Computed values

Crystal, Case, Method, Remark, Result
pristine aluminum (111) substrate, "Cl atom (bonded to Ta, and to Al of the surface; Cl-Ta 2.46 Å, Cl-surface Al 2.59 Å) of intact adsorbed TaCl5, coverage 0.91 per nm²", PBEsol ΔSCF on r2SCAN+rVV10 geometries, not checked against measurements, "core-level Cl 2p3/2 binding-energy shift (relative to Cl bonded to Ta in gaseous TaCl5, a mean over 5 such atoms, after adding the adsorbate-free surface's work function) -3.38 eV"
Σ5 (210)[001] symmetric tilt grain boundary in fcc Ir, "pulled along its normal at 0 K with the lateral lattice held, 30-site bicrystal 3.9 Å across at its narrowest with boundaries 13 Å apart, 450 eV cutoff", RPBE, "not checked against measurements; less sure, as a step didn't converge; a rearranged structure's, as it gave way in part first, so it may depend much on the loading steps; usually a few % past an instability", ideal tensile strength (the highest normal stress) 27.5 GPa
"*Ni(PF₃)₄ → *Ni(PF₃)₃ + *PF₃ on NiSi(111) (Ni/Si-terminated, Si precoverage 2.6 nm⁻²)", 1.54 nm² cell, r2SCAN+rVV10//rev-vdW-DF2, the same calculation in rev-vdW-DF2 missed its lab check on clean surfaces' barriers, activation barrier from the adsorbed reactant 1.17 eV; energy of the transition state relative to the gas-phase reactant 0.54 eV
"hydroxylated monoclinic ZrO2(-111), with 4.5 bridging OH per nm²", "surface O atom (bonded to H and Zr, and to Si of the adsorbate; 0.4 Å above the adsorbate-free surface's top heavy atom) beside intact adsorbed SiHCl3, coverage 0.75 per nm²", HSE06 ΔSCF on r2SCAN+rVV10 geometries, "its lab check passed, but had no case like this; at best metastable, as a reacted form is lower; a bond of the surface opens", "core-level O 1s binding energy (from the vacuum level of the adsorbate-free surface, calibrated to one measured line) 537.07 eV; core-level O 1s binding-energy shift (relative to the substrate's own line) 2.44 eV"
amorphous indium zinc oxide with an atomic In:Zn ratio of 2:1, "Zn atom (neighbours O at 1.90, 2.03 and 2.06 Å; H at 1.70 Å; nearest metal Zn at 2.83 Å; 1.7 Å from the defect) at two interstitial H from a split H2 (charge 0; as one H on metal and a hydroxyl; the metals nearest to either H are Zn at 1.7 Å, In at 2.1 Å, In at 2.6 Å, In at 2.8 Å and In at 2.9 Å)", HSE06 on r2SCAN geometries, such values missed their lab check; a learned potential made the glass, quadrupole coupling C_Q of ⁶⁷Zn -22.9 MHz; field-gradient asymmetry η 0.33
Zn-on-Hf substitutional defect near the amorphous HfO₂/amorphous InGaZn₄O₇ heterointerface, "1.1 Å into the amorphous HfO2 from interface 2, at a site bonded to 6 O", HSE06, one site in one model; involves a charge at which the stack's own anions bond to each other; not converged with the cell's size; this method missed its lab check, effective correlation energy U (charge -1) -0.29 eV
Ga₂O₃ in the amorphous phase, "O atom (neighbours Ga at 1.87 Å (which has 5 O), Ga at 1.90 Å (5 O), Ga at 2.09 Å (4 O), Ga at 2.11 Å (5 O); 2.28 Å from the defect) at an O vacancy holding one H (charge 0; as H on metal; the missing O was bonded to 3 Ga; nearest metals Ga at 1.6 Å, Ga at 1.8 Å, Ga at 2.3 Å, Ga at 3.3 Å and Ga at 3.7 Å)", HSE06 on r2SCAN geometries, a learned potential made the glass; this form is never the stable one in HSE06, net s spin on the atom (in its PAW sphere) 0.013 electrons; net p spin on the atom (in its PAW sphere) 0.055 electrons
(2×1) reconstruction of clean Si(001), "band of the Si-C stretch of CH3 bonded to Si (one mode per cell) at the reacting site after the step SiH3CH3(g) → SiH2CH3* + H* (at the two atoms of one dimer (bare Si and bare Ge)), 2.4 nm² cell", rev-vdW-DF2, not checked against measurements; the product may have lower forms, "infrared intensity (per cell, field normal to the surface) 15 km/mol"